Computed values

| formula | space group | functional | heat of formation [eV per atom] |
|---|---|---|---|
| orthorhombic Hf₃CN₂ | Immm | RPA@r2SCAN | -1.60 |